DFT results

Q: What does r2SCAN+D3(BJ)-ATM give for a neutral vacancy on the Ir sublattice (site 6 of 8) in TaVIr2Ge2 (No. 6) (supercell size: 48 atoms, reference: pure elements) (remark: doubtful: it includes the strain energy of another functional's geometry)?
A: The formation energy E_f is 3.83 eV.

Q: What does r2SCAN+D4 give for a neutral interstitial Cu atom in rock-salt silver bromide (No. 225) (32-atom host supercell, Br-rich regime) (remark: doubtful: it includes the strain energy of another functional's geometry)?
A: The formation energy E_f is 1.88 eV.

Task: estimate the rVV10 result for a neutral vacancy on the Te sublattice (site 3 of 4) in TaWSe2Te2 (No. 156) (supercell size: 36 atoms, reference: pure elements).
Answer: formation energy E_f 2.37 eV

Task: estimate the HSE06 hybrid DFT result for a neutral interstitial C atom in Sc14HfTi (No. 38) (supercell size: 32 atoms, reference: pure elements) (remark: doubtful: it includes the strain energy of another functional's geometry).
Answer: formation energy E_f -1.48 eV

Q: What does r2SCAN meta-GGA give for a neutral vacancy on the Te sublattice (site 5 of 5) in Cd4Hg3Se2Te5 (No. 1) (supercell size: 28 atoms, reference: pure elements)?
A: The formation energy E_f is 1.46 eV.

Q: What does SevenNet-0 (machine-learned potential) give for a neutral Cd antisite on the Ba site in Ba2CdH6 (No. 139) (supercell size: 36 atoms, reference: pure elements)?
A: The formation energy E_f is 1.80 eV.

Task: estimate the r2SCAN meta-GGA result for a neutral vacancy on the Al sublattice in SrAl2As2 (No. 166) (supercell size: 35 atoms, reference: pure elements).
Answer: formation energy E_f 2.39 eV

Task: estimate the MACE-MPA-0 (machine-learned potential) result for a neutral vacancy on the Sb sublattice (next to 2 Al, 2 Ga and 4 Sb) in Ga3AlN2Sb2 (No. 1) (supercell size: 32 atoms, reference: pure elements).
Answer: formation energy E_f 0.46 eV

Task: estimate the MACE-MPA-0+D3(BJ) (machine-learned potential) result for a neutral Br vacancy in RbKBrI (P4/mmm) (32-atom cell, from the pure elements).
Answer: formation energy E_f 3.60 eV

Task: estimate the HSE06 hybrid DFT result for a neutral Mg vacancy in K2MgC2O6 (R-3m) (44-atom cell, from the pure elements) (remark: doubtful: it includes the strain energy of another functional's geometry).
Answer: formation energy E_f 9.81 eV

Task: estimate the r2SCAN meta-GGA result for a neutral vacancy on the N sublattice in Zr4N (No. 221) (40-atom host supercell, N-rich regime).
Answer: formation energy E_f 4.21 eV

Q: What does r2SCAN+D3(BJ) give for a neutral N antisite on the Ag site in AgCN4H4 (No. 2) (supercell size: 40 atoms, reference: pure elements)?
A: The formation energy E_f is 3.69 eV.

Task: estimate the PET-OMAD-S (machine-learned potential) result for a neutral S antisite on the Au site in AuCu2AlS4 (No. 121) (supercell size: 32 atoms, reference: pure elements).
Answer: formation energy E_f 1.01 eV

Q: What does r2SCAN+D4 give for a neutral Se vacancy (site 3 of 3) in Zn8S5Se3 (R3m) (48-atom cell, from the pure elements) (remark: doubtful: it includes the strain energy of another functional's geometry)?
A: The formation energy E_f is 3.83 eV.

Task: estimate the r2SCAN meta-GGA result for a neutral C interstitial in Ag2In (Pnma) (24-atom cell, Ag-rich).
Answer: formation energy E_f 3.52 eV

Task: estimate the DFT-LDA result for a neutral Zr antisite on the Sn site in a sheet of ZrTiSnS6 (supercell size: 36 atoms, reference: pure elements) (remark: doubtful: it includes the strain energy of another functional's geometry).
Answer: formation energy E_f -4.27 eV

Q: What does MACE-MPA-0+D3(BJ) (machine-learned potential) give for a neutral interstitial O atom in InGaSSe (No. 12) (supercell size: 24 atoms, reference: pure elements)?
A: The formation energy E_f is -1.11 eV.

Q: What does LAK give for a neutral Ti antisite on the Ta site (site 2 of 2) in TiTa2NbC4 (No. 160) (supercell size: 32 atoms, reference: pure elements) (remark: doubtful: it includes the strain energy of another functional's geometry)?
A: The formation energy E_f is -1.02 eV.

Task: estimate the DFT (PBEsol) result for a neutral Al antisite on the As site in Ga4AlP4As (No. 119) (supercell size: 50 atoms, reference: pure elements).
Answer: formation energy E_f 2.87 eV

Q: What does DFT (PBEsol) give for a neutral interstitial H atom in Au5Al (No. 189) (36-atom host supercell, Au-rich regime)?
A: The formation energy E_f is 0.82 eV.

Q: What does r2SCAN meta-GGA give for a neutral vacancy on the Ti sublattice (next to 4 S and 2 Se) in a sheet of Hf3Ti2S4Se6 (supercell size: 30 atoms, reference: pure elements) (remark: doubtful: the cell, or its vacuum, may be too small for this result)?
A: The formation energy E_f is 6.29 eV.

Q: What does HSE06 hybrid DFT give for a neutral interstitial H atom in ZrTiTa2Si8 (No. 38) (supercell size: 36 atoms, reference: pure elements) (remark: doubtful: it includes the strain energy of another functional's geometry)?
A: The formation energy E_f is 1.31 eV.

Task: estimate the SCAN+rVV10 result for a neutral In interstitial in RuIn2 (P4/mmm) (24-atom cell, In-rich) (remark: doubtful: it includes the strain energy of another functional's geometry).
Answer: formation energy E_f 1.72 eV

Q: What does r2SCAN+D3(BJ) give for a neutral Sb vacancy in AlSbSe4 (C2/m) (36-atom cell, from the pure elements)?
A: The formation energy E_f is 3.05 eV.